Relaxed structures from a DFT study of As on Al's site near the interface of Al2O3 on cation-terminated In0.5Ga0.5As(001)

They can include metastable forms and reference structures, such as a clean host or a free molecule. Learned potentials proposed many of the starting structures, and made any amorphous part.

A periodic cell (Al58As48Ga28H2In28O98), relaxed in r2SCAN:
262
Lattice="11.849 0 0 0 11.7451 0 0.4268 0.5867 31.418" pbc="T T T"
In 0.417 0.145 0.044
Ga 9.099 3.134 0.117
In 6.523 5.6 0.068
O 7.881 10.582 0.118
Ga 2.608 3.33 0.202
In 11.431 6.561 0.191
In 6.143 0.059 0.462
Ga 8.993 9.265 0.833
Ga 2.887 9.197 0.893
As 4.372 4.718 1.527
As 7.657 1.808 1.67
As 10.27 4.719 1.661
As 1.674 1.687 1.807
As 1.533 7.454 1.801
As 7.552 7.47 1.754
As 10.551 10.777 1.88
As 4.434 10.64 2.021
In 0.066 3.235 3.133
In 5.934 3.271 3.095
Ga 9.036 0.365 3.233
Ga 3.114 6.093 3.183
Ga 8.909 6.088 3.253
In 6.022 8.973 3.294
In 0.096 9.112 3.306
Ga 3.018 0.377 3.387
As 1.712 4.651 4.643
As 7.659 10.549 4.638
As 4.477 1.807 4.732
As 10.332 1.844 4.717
As 7.546 4.638 4.697
As 4.353 7.598 4.731
As 10.322 7.583 4.686
As 1.705 10.557 4.778
In 6.065 0.261 6.146
In 0.128 6.146 6.131
Ga 8.99 9.089 6.145
In 11.922 0.322 6.168
Ga 3.068 3.238 6.171
Ga 8.953 3.24 6.191
In 6.005 6.152 6.177
Ga 3.057 9.1 6.226
As 1.706 1.769 7.635
As 10.36 4.699 7.623
As 7.617 7.644 7.625
As 4.454 10.569 7.645
As 10.344 10.56 7.624
As 7.627 1.742 7.654
As 4.42 4.689 7.656
As 1.69 7.618 7.653
Ga 3.08 0.299 9.095
Ga 9.003 0.278 9.112
In 6.035 3.227 9.121
In 11.954 3.231 9.114
Ga 3.069 6.16 9.109
Ga 9.009 6.182 9.077
In 6.035 9.102 9.13
In 11.937 9.1 9.109
As 10.377 1.74 10.585
As 4.44 1.757 10.582
As 1.694 4.723 10.579
As 7.654 4.727 10.555
As 4.451 7.597 10.583
As 10.369 7.607 10.588
As 1.699 10.578 10.551
As 7.647 10.561 10.592
Ga 3.072 3.256 12.01
Ga 9.031 3.267 12.011
Ga 3.05 9.077 11.981
Ga 8.998 9.065 12.045
In 6.086 0.33 12.056
In 11.982 0.284 12.079
In 6.086 6.175 12.087
In 11.975 6.172 12.107
As 4.445 10.522 13.389
As 1.704 1.842 13.497
As 7.675 1.861 13.494
As 4.457 4.686 13.5
As 10.362 10.515 13.5
As 10.398 4.664 13.567
As 7.692 7.615 13.596
As 1.72 7.675 13.557
Ga 3.125 0.3 14.769
Ga 9.051 0.345 14.878
In 6.037 9.157 14.946
In 6.031 3.248 15.028
Ga 3.119 6.169 14.954
In 11.989 3.245 15.121
Ga 9.052 6.09 15.083
In 11.872 9.034 15.064
As 1.678 10.719 16.234
As 4.55 1.529 16.341
As 7.521 10.837 16.286
As 4.574 7.56 16.433
As 10.433 1.607 16.506
As 1.835 4.741 16.491
As 7.686 4.587 16.577
As 10.443 7.469 16.668
Ga 2.965 9.058 17.43
Ga 8.84 9.173 17.432
Ga 3.164 2.981 17.668
In 6.479 6.454 17.947
In 0.502 0.516 18.029
Ga 8.94 2.851 18.006
O 1.6 8.005 18.186
O 7.39 8.269 18.241
In 6.123 0.461 18.274
In 0.537 6.21 18.285
O 1.71 2.152 18.585
O 7.923 1.515 18.924
O 4.434 3.412 18.985
H 9.72 3.727 19.024
O 2.875 10.032 19.115
O 8.851 10.181 19.094
O 4.36 0.76 19.599
O 3.526 6.081 19.568
Al 1.441 8.982 19.626
Al 7.261 9.367 19.631
O 5.777 10.338 19.607
O 0.858 4.65 19.745
Al 4.74 4.905 19.879
O 11.591 9.343 19.865
O 6.218 5.898 19.961
O 11.737 11.775 19.955
Al 1.243 2.972 20.071
Al 10.283 10.652 20.11
Al 4.094 10.841 20.141
O 11.864 6.972 20.493
Al 4.454 2.295 20.583
Al 8.097 1.482 20.741
O 11.553 2.505 20.791
O 6.361 2.218 20.906
O 2.354 8.334 21.004
O 7.327 8.297 21.011
O 9.666 0.49 21.131
O 2.674 2.944 21.112
Al 3.254 6.86 21.052
Al 0.61 5.534 21.224
O 4.833 4.026 21.436
Al 11.087 8.352 21.354
O 9.709 9.599 21.449
O 8.663 3.084 21.499
Al 11.484 0.856 21.643
Al 6.412 6.843 21.676
O 3.256 10.644 21.827
Al 10.385 3.278 21.908
O 7.415 11.899 21.877
Al 6.814 3.697 21.953
O 2.239 5.694 22.022
O 4.66 6.973 22.104
O 4.389 1.218 22.158
O 11.1 4.888 22.177
O 1.305 0.91 22.379
Al 8.522 8.583 22.375
Al 3.173 4.091 22.459
O 7.074 5.371 22.463
O 9.928 7.398 22.485
Al 2.226 9.273 22.519
Al 6.069 1.081 22.572
O 0.409 9.023 22.561
Al 9.03 11.441 22.78
Al 2.951 12.162 22.783
O 10.9 11.422 23.116
O 11.071 2.274 23.208
O 7.305 7.654 23.343
O 6.596 2.656 23.366
Al 10.391 5.973 23.384
O 1.656 3.734 23.59
O 8.522 9.903 23.649
O 2.973 8.165 23.719
Al 1.098 2.041 23.786
O 4.2 4.776 23.753
Al 3.858 6.584 23.841
O 8.865 1.113 23.928
Al 11.821 10.163 23.855
O 1.786 10.34 24.137
O 9.15 5.088 24.218
Al 7.566 6.077 24.15
O 2.85 1.318 24.333
O 6.214 12.146 24.345
O 11.822 6.374 24.395
Al 7.369 1.719 24.602
Al 1.239 5.073 24.697
Al 10.356 1.573 24.844
O 5.241 6.784 24.902
Al 7.963 8.941 25.033
O 12.131 1.405 25.215
Al 2.506 9.071 25.166
O 10.966 9.329 25.207
Al 5.147 4.754 25.27
O 6.921 4.81 25.251
O 2.621 5.954 25.28
O 8.512 7.249 25.431
O 6.26 9.5 25.392
Al 11.685 7.727 25.646
O 10.245 3.23 25.749
Al 8.59 4.064 25.695
Al 6.039 11.213 25.832
Al 3.719 1.511 25.873
O 4.678 3.066 25.962
Al 5.337 8.126 26.026
O 7.836 2.458 26.079
O 9.752 12.137 26.235
O 0.998 4.305 26.278
O 1.339 8.357 26.251
O 3.741 8.816 26.37
O 4.553 11.813 26.508
O 8.568 9.585 26.636
Al 10.244 10.4 26.684
Al 0.748 0.972 26.825
O 10.944 6.723 26.895
Al 11.414 3.572 27.036
Al 2.605 5.109 27.021
O 4.528 5.361 26.975
Al 9.144 6.644 26.962
O 12.095 11.087 27.017
O 2.389 1.479 27.094
O 6.449 7.476 27.245
O 6.938 11.98 27.192
Al 8.464 1.198 27.339
O 8.784 4.952 27.261
Al 4.855 3.645 27.733
Al 2.572 8.089 27.689
O 11.556 2.005 27.848
O 1.792 6.448 27.935
Al 7.558 8.812 28.041
O 3.078 3.79 28.186
Al 5.54 6.287 28.248
O 10.767 9.435 28.214
Al 11.946 6.204 28.305
O 4.892 2.06 28.449
O 8.787 7.433 28.436
Al 5.394 12.058 28.359
O 8.847 2.592 28.541
O 6.283 4.571 28.503
O 4.069 7.505 28.539
O 5.98 9.719 28.465
O 11.668 4.484 28.594
Al 12.153 10.405 28.629
Al 3.058 1.937 28.736
Al 8.04 4.16 28.725
O 1.895 9.507 28.754
O 9.221 11.983 28.786
O 3.673 11.88 29.127
Al 10.49 1.426 29.199
Al 9.927 8.429 29.436
Al 5.145 8.552 29.48
O 8.377 9.468 29.509
O 11.319 7.117 29.609
O 11.713 11.777 29.702
O 6.119 7.093 29.838
Al 2.977 10.478 29.797
Al 8.054 11.134 29.784
O 6.51 12.024 29.83
O 1.696 2.147 29.894
Al 0.602 3.554 29.956
O 8.331 4.713 30.436
O 10.878 2.685 30.544
H 4.092 3.318 30.64
O 4.146 9.405 30.619
O 1.439 4.679 31.008
O 10.448 8.792 31.138
O 2.116 10.818 31.286

A periodic cell (Al115As97Ga56H4In56O196, charge +2), relaxed in HSE06:
524
Lattice="11.849 11.7451 0 -11.849 11.7451 0 0.4268 0.5867 31.418" pbc="T T T"
In -5.346 5.674 0.041
Ga -2.792 3.128 0.069
O -3.952 10.6 0.149
O 7.9 10.597 0.125
In 0.463 11.901 0.054
Ga -2.775 14.901 0.123
In -5.373 17.314 0.057
In -11.34 11.819 0.151
Ga 2.579 15.161 0.194
In -0.357 18.221 0.174
Ga 2.695 3.265 0.264
In -0.473 6.63 0.301
In -5.71 11.783 0.477
In 6.138 11.766 0.464
Ga 2.888 9.162 0.798
Ga 8.976 9.233 0.834
Ga -8.92 9.137 0.918
Ga -2.865 9.285 0.879
As 4.379 16.508 1.511
As 4.387 4.7 1.556
As 7.635 13.538 1.643
As -1.601 4.693 1.651
As -4.202 13.539 1.67
As -1.598 16.466 1.668
As -4.337 19.188 1.733
As -4.297 7.465 1.773
As 1.545 7.463 1.805
As 1.683 13.461 1.782
As 1.534 19.167 1.817
As 10.54 10.742 1.885
As -1.274 10.786 1.893
As -10.142 13.399 1.867
As -7.404 10.616 2.043
As 4.413 10.597 1.98
In 0.049 3.214 3.117
In -5.907 14.985 3.111
In 0.041 14.962 3.126
In 5.923 15.015 3.057
Ga 3.102 6.079 3.197
Ga -2.814 12.102 3.24
Ga 9.019 12.096 3.221
Ga 3.112 17.826 3.207
Ga -2.946 6.06 3.263
In 5.996 8.95 3.274
In -5.828 8.952 3.31
In 0.103 9.113 3.315
Ga -2.962 17.828 3.252
In 0.085 20.823 3.303
Ga -8.824 12.071 3.437
Ga 3.012 12.111 3.356
As 1.692 4.621 4.631
As -4.193 10.528 4.639
As 7.635 10.52 4.615
As 1.696 16.363 4.633
As -1.53 1.825 4.704
As -4.322 4.608 4.687
As -7.498 7.586 4.743
As -1.524 7.57 4.675
As 4.346 7.587 4.73
As -7.369 13.531 4.744
As 4.472 13.544 4.697
As -1.524 13.581 4.721
As -4.311 16.365 4.697
As -1.544 19.312 4.684
As -10.163 10.508 4.792
As 1.706 10.555 4.772
In 0.051 0.294 6.146
In 0.115 6.121 6.115
Ga -2.865 9.065 6.145
Ga 8.965 9.068 6.142
In -5.788 11.979 6.143
In 6.044 11.987 6.112
In 0.11 17.859 6.112
Ga -2.914 3.212 6.187
Ga 3.051 3.214 6.171
In -5.856 6.12 6.166
In 5.991 6.129 6.163
Ga -8.807 9.065 6.247
Ga 3.045 9.086 6.227
In 0.061 12.049 6.155
Ga -2.907 14.97 6.201
Ga 3.049 14.952 6.163
As 1.68 1.733 7.618
As -1.502 4.68 7.608
As 4.407 4.673 7.642
As -4.249 7.61 7.61
As 1.669 7.592 7.638
As 7.593 7.612 7.617
As -7.404 10.548 7.639
As -1.512 10.545 7.612
As 10.325 10.542 7.61
As 4.445 10.559 7.633
As 1.685 13.484 7.629
As 7.6 13.451 7.637
As -1.498 16.429 7.623
As 4.403 16.41 7.642
As 1.661 19.319 7.649
As -4.236 13.458 7.65
In 0.081 3.199 9.085
Ga 3.05 6.136 9.098
Ga -2.862 6.151 9.069
In -5.832 9.066 9.107
In 0.067 9.072 9.085
In 6.01 9.074 9.106
Ga -8.793 12.015 9.084
Ga -2.863 11.993 9.11
Ga 3.055 12.015 9.092
Ga 8.976 11.993 9.103
In -5.835 14.947 9.094
In 0.081 14.944 9.099
In 6.008 14.939 9.093
Ga -2.862 17.898 9.078
Ga 3.044 17.867 9.108
In 0.057 20.81 9.081
As -4.225 4.684 10.535
As -10.18 10.535 10.527
As 1.667 10.541 10.541
As -4.22 16.428 10.545
As 1.668 4.686 10.552
As -1.503 7.59 10.568
As 4.431 7.576 10.569
As -4.229 10.521 10.575
As 7.616 10.523 10.577
As -7.427 13.481 10.557
As -1.491 13.458 10.579
As 4.414 13.483 10.568
As 10.355 13.462 10.564
As 1.661 16.427 10.573
As -1.508 19.337 10.581
As 4.432 19.316 10.566
Ga -2.85 3.23 11.994
Ga 3.048 3.224 11.985
Ga -2.881 9.031 12.036
Ga 3.016 9.039 11.969
Ga 8.963 9.037 12.043
In -5.793 12.042 12.014
In 6.052 12.042 12.016
In 11.949 11.986 12.036
Ga -2.852 14.964 12.01
Ga 3.032 14.957 12.009
Ga 3.022 20.788 11.964
In -5.792 6.135 12.054
In 0.1 6.142 12.057
In 6.069 6.147 12.052
In 0.097 11.987 12.064
In 0.091 17.887 12.077
As -7.435 10.509 13.361
As 4.41 10.503 13.359
As 1.68 1.784 13.455
As -1.472 4.643 13.526
As 4.451 4.651 13.465
As 1.669 7.634 13.536
As -1.524 10.483 13.499
As 10.329 10.5 13.487
As -4.21 13.537 13.489
As 1.66 13.534 13.497
As 7.637 13.557 13.469
As -1.484 16.383 13.543
As 4.428 16.399 13.475
As 1.682 19.385 13.533
As -4.191 7.566 13.575
As -4.2 19.326 13.594
Ga -8.756 12.011 14.767
Ga 3.073 11.977 14.771
Ga 3.1 6.134 14.894
In -5.848 9.129 14.881
In 5.992 9.149 14.906
Ga -2.846 12.029 14.905
Ga 9.01 12.06 14.875
Ga 3.071 17.866 14.921
In 0.101 3.183 15.031
In -0.03 8.988 15.045
In -5.845 14.947 14.99
In 5.985 14.939 14.977
In -0.008 20.758 15.022
Ga -2.818 6.047 15.056
In 0.078 14.944 15.084
Ga -2.823 17.801 15.067
As -10.243 10.719 16.229
As 1.606 10.666 16.243
As -4.375 10.736 16.315
As 7.473 10.8 16.293
As -7.293 13.22 16.338
As 4.522 13.22 16.315
As 1.869 4.604 16.388
As 4.464 7.597 16.383
As 4.5 19.318 16.375
As -1.461 13.325 16.507
As 10.399 13.357 16.482
As 7.643 16.279 16.515
As 1.782 16.428 16.455
As -4.201 16.28 16.554
As -1.409 19.18 16.635
As -1.439 7.412 16.667
Ga 8.832 9.128 17.394
Ga 2.896 20.803 17.415
Ga 2.846 9.025 17.509
Ga -3.074 9.082 17.514
Ga 3.085 14.645 17.617
In 6.387 6.469 17.744
Ga -8.68 14.647 17.682
In -5.433 6.443 17.772
In 0.46 0.558 18.014
In 0.45 12.208 18.023
Ga -2.965 14.542 18.019
Ga 8.887 14.582 17.984
In 0.569 6.054 18.093
O 1.543 7.873 18.222
O 7.374 8.207 18.191
In 0.529 17.918 18.245
O 1.531 19.747 18.177
In -5.748 12.12 18.27
In 6.08 12.177 18.265
O -4.467 8.147 18.395
O 1.688 2.168 18.627
O 1.639 13.864 18.577
O -3.996 13.209 18.937
O 7.88 13.237 18.91
O 4.357 15.066 18.937
H -2.193 3.719 19.012
O -7.429 15.115 19.018
O -9.02 10.021 19.101
O -3.081 10.127 19.143
O 8.819 10.115 19.089
H -2.229 15.433 19.061
O 2.784 9.921 19.168
Al 7.227 9.316 19.545
O 3.394 17.757 19.505
O 3.49 6.041 19.597
O 5.736 10.231 19.638
O 4.354 12.419 19.614
O -7.49 12.468 19.62
Al 1.374 20.729 19.606
Al 1.293 8.685 19.75
O -6.106 10.258 19.673
O 0.753 16.385 19.741
O 0.781 4.701 19.753
Al -4.621 9.289 19.752
Al 4.605 16.577 19.773
O 6.088 17.576 19.771
Al 4.692 4.869 19.874
O -0.344 9.336 19.88
O -0.186 11.764 19.93
O 11.696 11.778 19.925
O -5.711 17.742 19.851
O -0.314 21.1 19.905
Al 1.226 3.027 20.095
Al -1.631 10.626 20.127
Al 4.033 10.748 20.137
Al 10.232 10.65 20.112
Al -7.79 10.804 20.138
Al 1.188 14.713 20.051
O -0.038 18.73 20.514
O 0.211 7.136 20.59
Al -7.436 14.008 20.615
Al 4.406 13.992 20.555
Al -3.788 13.152 20.743
Al 8.08 13.235 20.723
O -0.306 2.524 20.82
O -0.331 14.236 20.812
O 7.394 8.146 20.928
O -5.537 13.923 20.93
O 6.331 13.948 20.872
Al 3.138 18.562 20.977
O 2.305 20.07 20.961
O 2.661 3.011 21.142
Al 3.3 6.837 21.083
O 2.463 8.325 21.07
O -2.236 12.2 21.112
O 9.64 12.244 21.096
O 2.64 14.695 21.069
Al 0.618 5.605 21.242
O -4.618 8.209 21.196
Al 0.507 17.27 21.222
Al -5.611 6.708 21.335
Al -0.797 8.397 21.412
O 4.809 15.769 21.36
Al -0.791 20.108 21.38
As 6.503 6.725 21.533
O -2.225 9.572 21.467
O -3.211 14.733 21.522
O 8.647 14.853 21.472
O -7.017 15.817 21.478
O -2.229 21.365 21.48
Al -0.375 12.567 21.596
Al 11.484 12.598 21.598
O -8.633 10.644 21.798
O 3.27 10.652 21.849
Al -1.471 3.325 21.922
O 4.872 7.037 21.936
O -4.47 11.903 21.933
O 7.408 11.933 21.897
Al -1.496 15 21.929
Al -4.983 15.343 21.899
Al 6.765 15.438 21.86
O -4.557 17.039 21.942
O 2.267 5.705 22.03
O 2.167 17.422 21.992
O 4.592 18.677 21.968
O -0.763 4.952 22.18
O -7.508 12.963 22.198
O 4.359 12.999 22.171
O -0.85 16.64 22.183
O 7.003 17.18 22.313
O -10.564 12.704 22.389
O 1.29 12.674 22.368
Al 3.124 15.827 22.419
Al -3.331 20.288 22.443
Al 3.176 4.174 22.494
O -1.902 7.391 22.472
Al -3.326 8.546 22.5
Al 2.251 9.281 22.539
O -1.938 19.177 22.519
Al 2.207 21.012 22.465
O 0.422 9.081 22.564
Al -5.824 12.823 22.617
Al 6.045 12.86 22.56
O 0.395 20.78 22.57
Al 9.037 11.441 22.736
Al -2.821 11.454 22.796
Al -8.947 12.126 22.815
Al 2.928 12.164 22.798
O 10.913 11.423 23.031
O -0.943 11.455 23.034
O 7.174 7.418 23.117
O -0.785 2.381 23.272
O -0.795 14.067 23.254
O 6.616 14.449 23.309
O -5.3 14.459 23.402
Al -1.536 17.732 23.418
Al -1.472 6.015 23.459
O 1.633 15.491 23.566
O 2.99 19.915 23.634
O 1.732 3.782 23.69
O -3.264 9.941 23.683
O 8.43 9.887 23.655
O 4.19 16.516 23.682
Al 1.089 2.092 23.798
O 4.249 4.966 23.828
O -4.199 7.653 23.834
O 2.974 8.151 23.77
Al -0.004 10.253 23.837
Al 1.057 13.805 23.769
Al 3.833 18.32 23.755
Al 0.001 21.961 23.835
O 8.924 12.834 23.926
Al -4.43 5.936 23.983
O -2.979 12.878 23.95
O 1.815 10.399 24.093
O 1.83 22.11 24.076
O -2.793 5.132 24.203
Al 3.827 6.678 24.325
O 2.828 13.095 24.335
O -0.029 18.176 24.344
O -5.649 12.193 24.373
O 6.234 12.232 24.35
O -9.023 13.006 24.374
O -2.696 16.959 24.372
O -0.042 6.345 24.464
Al 7.437 13.519 24.519
Al -4.47 13.489 24.611
Al 1.212 16.858 24.639
Al -4.842 18.363 24.732
O 5.271 18.53 24.746
Al 1.225 5.109 24.815
Al -1.501 13.39 24.881
Al 10.354 13.428 24.905
O 5.311 7.232 25.082
Al -3.631 8.919 25.1
Al 2.57 20.823 25.086
O 0.28 1.444 25.231
Al 2.398 9.128 25.169
Al 8.034 9.29 25.247
O -0.798 9.558 25.247
O 0.278 13.172 25.221
Al -6.678 16.123 25.22
Al 5.087 16.535 25.236
O 6.867 16.564 25.224
O -5.021 16.675 25.203
O 2.624 17.719 25.19
O -0.86 21.167 25.209
O 2.605 6.004 25.45
O -5.446 9.522 25.359
O -3.429 19.276 25.412
O -2.339 7.551 25.565
O 6.321 9.681 25.586
Al -0.123 19.54 25.585
Al -3.257 4.141 25.723
Al -0.434 7.762 25.711
Al -3.246 15.904 25.663
O -1.556 3.356 25.827
Al -5.73 11.194 25.839
O -1.607 15.02 25.784
Al -6.398 8.143 25.867
Al 6.043 11.402 25.882
Al -8.133 13.087 25.904
Al 3.675 13.356 25.866
O 7.912 14.248 25.985
O -7.129 14.597 25.953
O 4.627 14.896 25.973
O -4.029 14.309 26.051
O 1.247 8.311 26.211
O 0.982 16.132 26.241
O 1.387 20.173 26.182
O -2.077 12.231 26.271
O 9.785 12.232 26.293
O 3.823 20.515 26.25
O 1.089 4.28 26.377
O 3.619 9.092 26.381
O -7.263 11.682 26.525
Al 5.312 8.47 26.554
O 4.582 12.003 26.565
O -3.241 9.692 26.694
Al -1.549 10.502 26.711
Al 0.767 1.032 26.837
O 4.602 5.2 26.847
O 8.683 9.744 26.791
Al 10.354 10.52 26.762
Al 0.751 12.796 26.842
O -0.907 18.569 26.835
O 4.513 17.212 26.905
Al -2.71 18.48 26.908
Al -0.426 15.385 27.035
Al 2.59 16.925 26.953
Al -0.387 3.644 27.138
Al 2.661 5.087 27.129
O -0.677 6.561 27.075
Al -2.443 6.656 27.078
O -5.289 7.517 27.117
O 0.271 11.178 27.084
O -9.425 13.177 27.142
O 2.383 13.325 27.107
O 0.284 22.889 27.051
O 6.683 7.345 27.202
O -4.879 12.049 27.173
O -3.11 16.803 27.232
O -3.124 5.061 27.257
O 6.951 12.111 27.256
Al -3.367 13.015 27.346
Al 8.486 13.071 27.384
Al 2.504 8.141 27.592
Al 2.655 19.878 27.612
Al -6.946 15.286 27.738
Al 4.813 15.526 27.73
O -0.274 2.031 27.887
O -0.261 13.835 27.869
O 1.815 18.277 27.855
Al -4.224 8.86 28.036
Al 5.661 6.171 28.086
O 1.94 6.465 28.082
O 4.243 7.53 28.107
Al 7.67 8.783 28.084
O 3.171 3.759 28.242
O -1.032 9.478 28.238
O 5.962 9.46 28.227
O 3.048 15.651 28.153
Al 0.12 18.037 28.244
Al 5.579 18.145 28.165
O -1.014 21.252 28.269
O -5.827 9.782 28.436
Al -6.4 11.97 28.373
Al 5.398 12.299 28.375
O -5.526 16.236 28.445
O -2.938 19.228 28.443
Al 0.261 6.192 28.497
O -2.985 7.483 28.463
O -6.919 13.723 28.455
O 4.878 13.985 28.533
O -2.952 14.403 28.501
O 8.605 14.45 28.516
O 6.221 16.451 28.484
O 4.141 19.324 28.489
O -0.178 16.324 28.567
Al 0.42 22.146 28.636
O -0.067 4.472 28.723
O 1.922 9.543 28.718
Al 0.335 10.461 28.665
Al 3.037 13.812 28.745
Al -3.768 15.94 28.704
Al 7.95 16.023 28.727
O 1.99 21.262 28.71
O -2.607 12.058 28.815
Al -8.736 13.621 28.79
O 9.283 12.11 28.862
O 3.706 11.978 29.114
O -8.124 11.84 29.165
Al -1.328 13.232 29.204
Al 10.701 13.064 29.291
Al 5.124 8.424 29.389
Al -1.871 8.483 29.469
Al -6.644 8.612 29.455
O -3.434 9.511 29.519
O 8.378 9.513 29.53
Al -1.834 20.216 29.468
O -0.422 18.941 29.589
O -0.445 7.173 29.703
Al 3.035 10.528 29.711
O -0.111 11.839 29.73
O 6 6.945 29.779
O -5.636 7.186 29.759
Al -8.818 10.444 29.827
Al -3.74 11.173 29.814
Al 8.106 11.198 29.794
O 6.486 11.953 29.816
O -0.008 23.47 29.753
O 1.733 2.085 29.926
O -5.302 12.017 29.852
O 1.689 13.993 29.9
Al 0.574 15.38 29.95
Al 0.664 3.499 30.06
O -3.558 4.782 30.442
O -3.54 16.48 30.426
O 4.144 9.342 30.474
O -0.987 14.509 30.529
O -0.955 2.651 30.559
O -7.646 9.381 30.638
H 4.044 15.18 30.596
H -7.688 14.923 30.716
O 1.396 16.52 31.008
O 1.532 4.6 31.086
O -1.405 8.828 31.181
O 2.17 10.836 31.205
O -1.403 20.489 31.178
O -9.698 10.743 31.303
